{"formula": "ordered Ga₀.₇₅Al₀.₂₅P", "sg": "#215", "case": "P-site O (OP), ordered alloy, elemental reference states for all atomic chemical potentials", "xc": "HSE06", "remark": "not checked against measurements", "defect formation energy E^f for a mid-gap Fermi level [eV]": -0.70, "ground-state defect charge for EF − EV = Eg/2 [e]": 1, "defect formation energy at the valence band maximum (q = +1) [eV]": -1.84, "defect formation energy at the valence band maximum (q = 0) [eV]": -0.37, "defect formation energy at the valence band maximum (q = -1) [eV]": 1.13}
{"formula": "ordered Ga₀.₈₇₅Al₀.₁₂₅As", "sg": "#216", "case": "Ga-site Mo (MoGa), atomically ordered alloy, substitution at the 4a Wyckoff site, 4 neighbouring As atoms, average site–As distance 2.46 Å, atoms exchanged with the pure elements", "xc": "r²SCAN with HSE06 band edges", "remark": "not checked against measurements", "defect formation energy E^f for a mid-gap Fermi level [eV]": 2.58, "ground-state defect charge for EF − EV = Eg/2 [e]": 1}
{"formula": "ordered In₀.₂₅Al₀.₇₅P", "sg": "#215", "case": "Al-site Na (NaAl), ordered alloy, elemental reference states for all atomic chemical potentials", "xc": "r²SCAN with HSE06 band edges", "remark": "not checked against measurements", "defect formation energy E^f for a mid-gap Fermi level [eV]": 2.98, "ground-state defect charge for EF − EV = Eg/2 [e]": -2}
{"formula": "α-AlF3", "sg": "R-3c", "case": "interstitial K, with the pure elements as reservoirs", "xc": "rev-vdW-DF2 with HSE06 band edges", "remark": "a lower state may be missing; not checked against measurements", "defect formation energy E^f for a mid-gap Fermi level [eV]": -0.75, "ground-state defect charge for EF − EV = Eg/2 [e]": 1}
{"formula": "B3 aluminum phosphide", "case": "Al-site Li (LiAl), chemical potentials referenced to the elemental phases", "xc": "HSE06", "remark": "not checked against measurements", "defect formation energy E^f for a mid-gap Fermi level [eV]": 2.52, "ground-state defect charge for EF − EV = Eg/2 [e]": -2, "defect formation energy at the valence band maximum (q = +1) [eV]": 3.21, "defect formation energy at the valence band maximum (q = 0) [eV]": 3.23, "defect formation energy at the valence band maximum (q = -1) [eV]": 3.90, "defect formation energy at the valence band maximum (q = -2) [eV]": 4.80}
{"formula": "stibnite Sb2S3", "sg": "Pnma", "case": "B on Sb's site, on the 4c site with 6 S neighbours at a mean 2.84 Å, with the pure elements as reservoirs", "xc": "HSE06", "remark": "not checked against measurements", "defect formation energy E^f for a mid-gap Fermi level [eV]": 0.30, "ground-state defect charge for EF − EV = Eg/2 [e]": 0.00, "defect formation energy at the valence band maximum (q = 0) [eV]": 0.30}
{"formula": "BiSbTe₃", "sg": "#10", "case": "Sb-site C (CSb), ordered alloy, elemental reference states for all atomic chemical potentials", "xc": "HSE06", "remark": "an unsure finite-size correction; not checked against measurements", "defect formation energy E^f for a mid-gap Fermi level [eV]": 4.45, "ground-state defect charge for EF − EV = Eg/2 [e]": 0.00, "defect formation energy at the valence band maximum (q = +1) [eV]": 4.14, "defect formation energy at the valence band maximum (q = 0) [eV]": 4.45, "defect formation energy at the valence band maximum (q = -1) [eV]": 4.97}
{"formula": "PZT 50/50", "sg": "#160", "case": "Pb-site Ag (AgPb), site 3a, first shell 9 × O at 2.77 Å on average, μi = μi(elemental)", "xc": "HSE06", "remark": "not checked against measurements", "defect formation energy E^f for a mid-gap Fermi level [eV]": 1.70, "ground-state defect charge for EF − EV = Eg/2 [e]": -1, "defect formation energy at the valence band maximum (q = +1) [eV]": 2.37, "defect formation energy at the valence band maximum (q = -1) [eV]": 3.66, "defect formation energy at the valence band maximum (q = -2) [eV]": 6.97}
{"formula": "ordered AlSb₀.₁₂₅As₀.₈₇₅", "sg": "#216", "case": "Al-site Ba (BaAl), ordered-alloy host, Wyckoff position 16e, coordinated by 4 As atoms (mean bond length 2.48 Å), elemental reservoirs", "xc": "HSE06", "remark": "not checked against measurements", "defect formation energy E^f for a mid-gap Fermi level [eV]": 1.52, "ground-state defect charge for EF − EV = Eg/2 [e]": -1, "defect formation energy at the valence band maximum (q = 0) [eV]": 1.66, "defect formation energy at the valence band maximum (q = -1) [eV]": 2.35}
{"formula": "MgZnO2", "sg": "Pmc21", "case": "interstitial B, an ordered alloy, with the pure elements as reservoirs", "xc": "r²SCAN with HSE06 band edges", "remark": "a lower state may be missing; an unsure finite-size correction; not checked against measurements", "defect formation energy E^f for a mid-gap Fermi level [eV]": -0.25, "ground-state defect charge for EF − EV = Eg/2 [e]": 3}
{"formula": "Al2SbAs", "sg": "P-4m2", "case": "Re on Al's site, an ordered alloy, with the pure elements as reservoirs", "xc": "rev-vdW-DF2 with HSE06 band edges", "remark": "not checked against measurements", "defect formation energy E^f for a mid-gap Fermi level [eV]": 3.90, "ground-state defect charge for EF − EV = Eg/2 [e]": 0.00}
{"formula": "ordered AlSb₀.₇₅As₀.₂₅", "sg": "#215", "case": "Al-site Zn (ZnAl), ordered alloy, elemental reference states for all atomic chemical potentials", "xc": "r²SCAN+rVV10 with HSE06 band edges", "remark": "not checked against measurements", "defect formation energy E^f for a mid-gap Fermi level [eV]": 0.56, "ground-state defect charge for EF − EV = Eg/2 [e]": -1}
{"formula": "ordered In₀.₅Al₀.₅P", "sg": "#115", "case": "Al-site Ba (BaAl), chemical potentials referenced to the elemental phases", "xc": "rev-vdW-DF2 with HSE06 band edges", "remark": "not converged with the cell's size; not checked against measurements", "defect formation energy E^f for a mid-gap Fermi level [eV]": 1.49, "ground-state defect charge for EF − EV = Eg/2 [e]": -1}
{"formula": "3R-molybdenum disulfide", "sg": "#160", "case": "interstitial Au atom (Auᵢ), chemical potentials referenced to the elemental phases", "xc": "HSE06", "remark": "a lower state may be missing; not checked against measurements", "defect formation energy E^f for a mid-gap Fermi level [eV]": 2.69, "ground-state defect charge for EF − EV = Eg/2 [e]": 1, "defect formation energy at the valence band maximum (q = +1) [eV]": 2.04}
{"formula": "rhombohedral barium titanate", "sg": "#160", "case": "O-site Si (SiO), chemical potentials referenced to the elemental phases", "xc": "HSE06", "remark": "an unsure finite-size correction; not checked against measurements", "defect formation energy E^f for a mid-gap Fermi level [eV]": 2.82, "ground-state defect charge for EF − EV = Eg/2 [e]": 6, "defect formation energy at the valence band maximum (q = +6) [eV]": -9.66}